{"formula": "BaSr(O2)2", "sg": "Cmmm", "xc": "r2SCAN+rVV10", "net moment [μB/atom]": 0.00}
{"formula": "Pd4La3As4", "sg": "Immm", "xc": "r²SCAN", "net moment [μB/atom]": 0.00}
{"formula": "SnPa15N16", "sg": "Im-3m", "xc": "r²SCAN", "net moment [μB/atom]": 0.00}
{"formula": "Mn2NbP12", "sg": "C2/c", "xc": "r2SCAN+rVV10", "net moment [μB/atom]": 0.00}
{"formula": "Cs8Mg3Cd(SeO4)8·24H2O", "sg": "P-1", "xc": "r²SCAN", "net moment [μB/atom]": 0.00}
{"formula": "SnGe4O9", "sg": "C2", "xc": "r2SCAN+rVV10", "net moment [μB/atom]": 0.00}
{"formula": "BaMg2Zn3", "sg": "Cmcm", "xc": "r²SCAN", "net moment [μB/atom]": 0.00}
{"formula": "CdCu2SiTeSe3", "sg": "Cm", "xc": "HSE06", "net moment [μB/atom]": 0.00}
{"formula": "La4Se2I3", "sg": "P-3m1", "xc": "r2SCAN+rVV10", "net moment [μB/atom]": 0.00}
{"formula": "Pd5YP", "sg": "P4/mmm", "xc": "r²SCAN", "net moment [μB/atom]": 0.00}
{"formula": "Zr8Si", "sg": "I4/mmm", "xc": "r²SCAN", "net moment [μB/atom]": 0.00}
{"formula": "Mg26SnSe27", "sg": "Fm-3m", "xc": "r2SCANh", "net moment [μB/atom]": 0.00}
{"formula": "SmKSe2", "sg": "R-3m", "xc": "r2SCAN+rVV10", "remark": "4f moments left out", "net moment [μB/atom]": 0.00}
{"formula": "InAc4Te3", "sg": "Pm-3m", "xc": "r2SCAN+rVV10", "net moment [μB/atom]": 0.00}
{"formula": "ThPdTe2", "sg": "P3m1", "xc": "r2SCAN+rVV10", "net moment [μB/atom]": 0.00}
{"formula": "titanium dioxide-II", "sg": "Pbcn", "xc": "r²SCAN", "net moment [μB/atom]": 0.00}
{"formula": "Fe8Co3ZnO16", "sg": "P-4m2", "xc": "r2SCAN+U", "net moment [μB/atom]": 1.11}
{"formula": "Ga2La", "sg": "P6/mmm", "xc": "r²SCAN", "net moment [μB/atom]": 0.00}
{"formula": "CaMg24Zn3Ni4O32", "sg": "I4/mmm", "xc": "r2SCAN+U", "net moment [μB/atom]": 0.00}
{"formula": "Ac2CdTl", "sg": "Fm-3m", "xc": "r²SCAN", "net moment [μB/atom]": 0.20}
{"formula": "AgSeO3", "sg": "C2/m", "xc": "r2SCAN+rVV10", "net moment [μB/atom]": 0.00}
{"formula": "AlGaCu2Se4", "sg": "I-4", "xc": "HSE06+D3", "net moment [μB/atom]": 0.00}
{"formula": "Ag16Hg8Ge7TcO32", "sg": "P2", "xc": "r²SCAN", "remark": "the magnetic order is undecided", "net moment [μB/atom]": 0.02}
{"formula": "HgBi16Sr7O48", "sg": "P-31m", "xc": "PBEsol", "net moment [μB/atom]": 0.00}